{"formula": "non-crystalline InGaZnO4 formed by cooling at 3 kelvin per picosecond", "case": "O atom (neighbours Ga at 1.82 Å (which has 4 O), Zn at 1.92 Å (4 O), In at 2.10 Å (4 O); 2.59 Å from the defect) at an O vacancy holding one H (charge -1; as H on metal; the missing O was bonded to 2 In, 1 Ga and 1 Zn; nearest metals In at 1.3 Å, In at 2.1 Å, Ga at 2.3 Å, Zn at 2.7 Å and Ga at 3.4 Å)", "xc": "LAK ΔSCF on r2SCAN geometries", "remark": "not checked against measurements; a learned potential made the glass; metals trap two of the electrons, and in HSE06 such forms are almost never as stable as charge +1; without the cell's charged background, about 0.2 eV higher per unit of positive charge", "O 1s XPS binding energy shift vs. the mean over O atoms in the defect-free film [eV]": -0.33}